Simulation summary

Calculations on Sr<sub>3</sub>CdB<sub>8</sub>S<sub>16</sub> (space group P2) with r2SCAN meta-GGA yield a net magnetization of 0.00 μB/atom.
Calculations on T2-MgAl2C2 (space group P-3m1) with HSEsol yield a net magnetization of 0.00 μB/atom.
Calculations on CsNaHf<sub>2</sub>Ta<sub>32</sub>Bi<sub>4</sub> (space group P4mm) with r2SCAN+rVV10 yield a net magnetization of 0.00 μB/atom.
With r2SCAN meta-GGA, we obtain for PrCo2P2 (space group I4/mmm) (remark: 4f moments left out) a net magnetization of 0.34 μB/atom.
With r2SCAN+U, we obtain for Ba<sub>2</sub>NiNbO<sub>6</sub> (space group P6<sub>3</sub>/mmc) a net magnetization of 0.00 μB/atom.
With r2SCAN meta-GGA, we obtain for vanadium dioxide fluoride (space group Cc) a net magnetization of 0.00 μB/atom.
With r2SCAN meta-GGA, we obtain for Zr<sub>35</sub>Te (space group P-6m2) a net magnetization of 0.00 μB/atom.
Calculations on CsHf4Ta2Te2Se2 (space group P-4m2) with r2SCAN+rVV10 yield a net magnetization of 0.00 μB/atom.
With r2SCAN meta-GGA, we obtain for Ta<sub>10</sub>C<sub>9</sub> (space group C2/m) a net magnetization of 0.00 μB/atom.
Calculations on Ba<sub>3</sub>Ge<sub>2</sub>Si<sub>2</sub>Te (space group I-42m) with r2SCAN+rVV10 yield a net magnetization of 0.00 μB/atom.
With r2SCAN+rVV10, we obtain for Tl<sub>2</sub>WO<sub>6</sub> (space group P321) a net magnetization of 0.00 μB/atom.
Calculations on Zr<sub>4</sub>NbSi<sub>4</sub> (space group Pnma) with r2SCAN meta-GGA yield a net magnetization of 0.00 μB/atom.
With r2SCAN+rVV10, we obtain for NbSeS (space group P-3m1) (remark: the magnetic order is undecided) a net magnetization of 0.28 μB/atom.
Calculations on Li<sub>2</sub>SiTeSe<sub>2</sub> (space group Cmc2<sub>1</sub>) with HSE06+D3 yield a net magnetization of 0.00 μB/atom.
Calculations on Ti<sub>2</sub>CrC<sub>3</sub> (space group P6<sub>3</sub>/mmc) with r2SCAN meta-GGA yield a net magnetization of 0.00 μB/atom.
Calculations on Cd<sub>6</sub>GeTe<sub>8</sub> (space group P-42m) with r2SCAN+rVV10 yield a net magnetization of 0.00 μB/atom.
With r2SCAN meta-GGA, we obtain for Ni<sub>2</sub>Pd<sub>2</sub>Pt (space group R-3m) a net magnetization of 0.00 μB/atom.
Calculations on Ni<sub>3</sub>Ga<sub>2</sub>Al (space group Cmmm) with r2SCAN meta-GGA yield a net magnetization of 0.00 μB/atom.
With HSE06 hybrid DFT, we obtain for Zr<sub>2</sub>SnO<sub>6</sub> (space group P4<sub>2</sub>/mnm) a net magnetization of 0.00 μB/atom.
Calculations on Na2Te (space group P63/mmc) with HSE06+D3 yield a net magnetization of 0.00 μB/atom.
Calculations on SrZr<sub>4</sub>SbN<sub>2</sub> (space group Cmcm) with r2SCAN meta-GGA yield a net magnetization of 0.00 μB/atom.
With HSE06 hybrid DFT, we obtain for CsAgHfS<sub>3</sub> (space group P2<sub>1</sub>/m) a net magnetization of 0.00 μB/atom.
Calculations on Sr4RuO6 (space group R-3c) with r2SCANh yield a net magnetization of 0.00 μB/atom.
Calculations on Mg4Rh2AgAuSb4 (space group I-4) with r2SCAN+rVV10 yield a net magnetization of 0.00 μB/atom.
With r2SCAN+U, we obtain for Fe3(BO3)2 (space group Pnnm) a net magnetization of 0.00 μB/atom.
Calculations on Ta4Co5Sb5 (space group I-4) with r2SCAN meta-GGA yield a net magnetization of 0.00 μB/atom.
With r2SCAN meta-GGA, we obtain for Ti<sub>3</sub>TcRu<sub>2</sub> (space group Cmmm) a net magnetization of 0.00 μB/atom.
Calculations on Os<sub>3</sub>IrAl<sub>5</sub>Si (space group P4mm) with r2SCAN meta-GGA (remark: the magnetic order is undecided) yield a net magnetization of 0.01 μB/atom.
With r2SCAN meta-GGA, we obtain for RbFe12Co14Ga4 (space group P3m1) (remark: the magnetic order is undecided) a net magnetization of 1.93 μB/atom.
Calculations on CsNi<sub>4</sub>As<sub>2</sub> (space group R-3m) with r2SCAN meta-GGA yield a net magnetization of 0.00 μB/atom.
Calculations on Ca3BeV12O32 (space group P1) with HSE06 hybrid DFT (remark: the magnetic order is undecided) yield a net magnetization of 0.04 μB/atom.
With r2SCAN meta-GGA, we obtain for Pb3Zr2TiO9 (space group P3m1) a net magnetization of 0.00 μB/atom.